Simulation summary

Compound & Symmetry & Theory & Result \\
\hline
Ge1 Pd2 Pt4 Si2 & Immm, #71 & PET-OMat-S (machine-learned potential) & G$_{Hill}$ 50.09 GPa; VRH Young's modulus 137.0 GPa; Poisson's ratio (Voigt–Reuss–Hill average) 0.367; aggregate compressional wave velocity V$_P$ 4.316 km s⁻¹; polycrystalline shear wave velocity 1.977 km s⁻¹; Debye temperature from elastic constants 262.4 K \\
ordered ZnSe$_{0.5}$Te$_{0.5}$ & P3m1, #156 & Stillinger-Weber (force field) & G$_{Hill}$ 32.75 GPa; VRH Young's modulus 86.22 GPa; C$_{11}$ 132.6 GPa; C$_{12}$ 63.39 GPa; C$_{13}$ 49.18 GPa; C$_{33}$ 118.8 GPa \\
TiSiC2 & R3m & PET-OMat-S (machine-learned potential) & G$_{Hill}$ 67.83 GPa; VRH Young's modulus 179.9 GPa; C$_{11}$ 317.3 GPa; C$_{12}$ 100.9 GPa; C$_{13}$ 91.94 GPa; C$_{33}$ 347.2 GPa \\
gallium aluminum arsenide Ga$_2$AlAs$_3$ & Imm2, #44 & MACE-MPA-0 (machine-learned potential) & G$_{Hill}$ 34.10 GPa; VRH Young's modulus 88.21 GPa \\
Ba2SrHf3O9 & P-3m1 & SevenNet-l3i5 (machine-learned potential) & G$_{Hill}$ 97.06 GPa; VRH Young's modulus 242.2 GPa; Poisson's ratio (Voigt–Reuss–Hill average) 0.247; aggregate compressional wave velocity V$_P$ 6.058 km s⁻¹; polycrystalline shear wave velocity 3.509 km s⁻¹; Debye temperature from elastic constants 474.1 K \\
Al2 As2 In1 Sb1 & Imm2, #44 & PET-OMAD-S (machine-learned potential) & G$_{Hill}$ 26.42 GPa; VRH Young's modulus 68.55 GPa; Poisson's ratio (Voigt–Reuss–Hill average) 0.297; Vickers hardness predicted by an empirical model 3.989 GPa; aggregate compressional wave velocity V$_P$ 4.461 km s⁻¹; polycrystalline shear wave velocity 2.396 km s⁻¹ \\
Al3B5N4As4 & Cm & PET-MAD-S 1.6 (machine-learned potential) & G$_{Hill}$ 34.68 GPa; VRH Young's modulus 89.94 GPa \\
ruthenium silicide Ru$_3$Si$_2$ & P-6m2, #187 & PET-OMat-S (machine-learned potential) & G$_{Hill}$ 14.61 GPa; VRH Young's modulus 42.88 GPa; C$_{11}$ 270.2 GPa; C$_{12}$ 245.6 GPa; C$_{13}$ 142.4 GPa; C$_{33}$ 363.8 GPa \\